First-principles data

InGa₃Te₃S (P3m1, trigonal), Va_Te[0] (site 2 of 3), supercell size: 32 atoms, reference: pure elements
functional: HSE06+D3(BJ)
remark: doubtful: it includes the strain energy of another functional's geometry
defect formation enthalpy ΔHf: 3.1 eV

TaMo₃S₄Te₄ (Pm, monoclinic), Mo_Te[0] (site 2 of 4), supercell size: 24 atoms, reference: pure elements
functional: vdW-DF2
remark: doubtful: it includes the strain energy of another functional's geometry
defect formation enthalpy ΔHf: 2.1 eV

In2Ga2AlN5 (Cm), neutral N interstitial, 30-atom cell, from the pure elements
functional: HSE06
remark: doubtful: it includes the strain energy of another functional's geometry
defect formation enthalpy ΔHf: 4.0 eV

Fe₂Pd intermetallic (Fd-3m, cubic), Fe_Pd[0], 24-atom supercell, Pd-rich conditions
functional: r²SCAN
defect formation enthalpy ΔHf: 0.9 eV

TiTaIr2 (P4/mmm), neutral Ir-on-Ti antisite, 32-atom cell, from the pure elements
functional: r²SCAN
remark: doubtful
defect formation enthalpy ΔHf: 0.6 eV

TiCrCo₂ intermetallic (P4/mmm, tetragonal), Va_Co[0], supercell size: 32 atoms, reference: pure elements
functional: GGA-PBEsol
defect formation enthalpy ΔHf: 1.6 eV

vanadium tungsten tantalum sulfide (VW₂TaS₈) (P3m1, trigonal), Oᵢ[0], supercell size: 36 atoms, reference: pure elements
functional: HSE06+D3(BJ)
remark: doubtful: it includes the strain energy of another functional's geometry
defect formation enthalpy ΔHf: 0.7 eV

In6Ga2Se7S (P3m1), neutral S-on-Ga antisite (next to 1 In and 3 S), 48-atom cell, from the pure elements
functional: HSE06+D3(BJ)
remark: doubtful: it includes the strain energy of another functional's geometry
defect formation enthalpy ΔHf: 2.0 eV

ZrTiSiGe (Pm, monoclinic), Va_Ti[0] (7-fold site), supercell size: 32 atoms, reference: pure elements
functional: PET-MAD-S 1.6 (machine-learned potential)
defect formation enthalpy ΔHf: 2.6 eV

niobium tin platinum sulfide (NbSnPt₂S₈) (C2/m, monoclinic), Pt_S[0] (site 2 of 4), supercell size: 24 atoms, reference: pure elements
functional: TM
remark: doubtful: it includes the strain energy of another functional's geometry
defect formation enthalpy ΔHf: 1.6 eV

AlPS₂Se₂ (P222, orthorhombic), S_Se[0], supercell size: 24 atoms, reference: pure elements
functional: r2SCAN+D3(BJ)-ATM
remark: doubtful: it includes the strain energy of another functional's geometry
defect formation enthalpy ΔHf: -0.4 eV

titanium rhodium silicide (TiRh₂Si) (I4/mmm, tetragonal), Va_Si[0], supercell size: 32 atoms, reference: pure elements
functional: GGA-PBEsol
defect formation enthalpy ΔHf: 2.4 eV

Fe2NiGa (P4/mmm), neutral Ga vacancy, 32-atom cell, from the pure elements
functional: r²SCAN
remark: doubtful: it includes the strain energy of another functional's geometry
defect formation enthalpy ΔHf: 2.3 eV

BaCaGeS₄ (P2₁/m, monoclinic), Va_Ca[0], supercell size: 56 atoms, reference: pure elements
functional: HSE06
remark: doubtful: it includes the strain energy of another functional's geometry
defect formation enthalpy ΔHf: 7.8 eV

RuRhZnSn intermetallic (F-43m, cubic), Sn_Rh[0], supercell size: 32 atoms, reference: pure elements
functional: BEEF-vdW
defect formation enthalpy ΔHf: 3.1 eV

RuNi₄ intermetallic (I4/m, tetragonal), Va_Ni[0], 30-atom supercell, Ru-rich conditions
functional: MACE-MPA-0 (machine-learned potential)
defect formation enthalpy ΔHf: 1.7 eV